[DFT-PBEsol] O3 Sn1 Ti1 in P21/m, #11: low-frequency dielectric constant = 27.1
[MS-B86bl] Br1 Cs6 H4 I1 in C2/m, #12 (remark: doubtful: it includes the strain energy of another functional's geometry): ΔHf = -0.65 eV atom⁻¹
[PET-MAD-S 1.6 (machine-learned potential)] Cd2 Mg2 S1 Se3 in P1, #1: average volume per atom = 26.0 Å³/atom
[DFT-PBEsol] Ca1 In1 Li1 S3 in C2/m, #12: ΔHf = -1.31 eV atom⁻¹
[DFT-PBEsol] Ca2 La1 O6 Ta1 in C2/m, #12: bulk modulus = 139 GPa
[PET-OMAD-S (machine-learned potential)] Ba1 Bi1 O6 V1 in P312, #149 (remark: without LO-TO splitting): highest phonon wavenumber at q = 0 (without LO–TO splitting) = 649 cm-1
[DFT (r2SCAN)] YNi3Ag2 in P6/mmm (remark: without LO-TO splitting): highest phonon wavenumber at q = 0 (without LO–TO splitting) = 273 cm-1
[DFT (r2SCAN)] Ba2 O6 Pb1 Pt2 Sr1 in Cm, #8, -0.8% equibiaxial strain in (010) (remark: without LO-TO splitting): highest phonon wavenumber at q = 0 (without LO–TO splitting) = 573 cm-1
[r²SCAN+D3(BJ)] Ca1 I6 Mg1 V1 in P312, #149: total magnetic moment per atom = 0.33 Bohr magnetons per atom
[DFT (r2SCAN)] KTlPb2Cl6 in R3: unit-cell parameter a = 7.789 Å, c = 19.12 Å, density = 4.318 g/cm3, mean distance to the closest neighbouring atom = 2.923 Å, distance from potassium to the closest atom in its first coordination shell = 3.141 Å, longest center-to-vertex distance in the K coordination polyhedron = 3.233 Å
[hybrid DFT (HSE06)] Co3 Ni2 Ru1 in P3m1, #156 (remark: doubtful): ΔHf = -0.04 eV atom⁻¹
[DFT (r2SCAN)] As2 Ba3 Sb1 in P-62m, #189: lowest optical phonon frequency at Γ (imaginary shown as negative) = 53.69 cm-1, orientation-averaged phonon thermal conductivity at room temperature = 1.466 W m-1 K-1, lattice thermal conductivity κ⊥ (normal to c) at room temperature = 1.559 W m-1 K-1, c-axis lattice thermal conductivity at room temperature = 1.279 W m-1 K-1, isotopically pure lattice thermal conductivity κ_pure at room temperature, averaged over x, y and z = 1.468 W m-1 K-1
[GAM] IrAuSn4 in P4/mmm: DOS near EF (about ±0.2 eV) = 0.421 states/eV per atom
[DFT-PBEsol] Al1 Ba2 Bi1 O6 in Fm-3m, #225: VRH shear modulus G = 90.92 GPa, E_VRH = 224.6 GPa, νH = 0.235, polycrystalline longitudinal sound velocity = 5.892 km s⁻¹, transverse wave speed cT in a polycrystalline solid = 3.466 km s⁻¹, elastic-constant Debye temperature TD = 482.6 K
[PET-OMat-S (machine-learned potential)] L12 MnNi3 in Pm-3m, -1% uniaxial strain along [110]: energy difference ΔE with respect to the unstrained lattice = 0.893 meV per atom, σ_uniaxial (tensile > 0) = -2.581 GPa
[hybrid DFT (HSE06)] F4 In1 Mg1 Rb1 in I4mm, #107: calculated minimum direct energy gap = 4.140 eV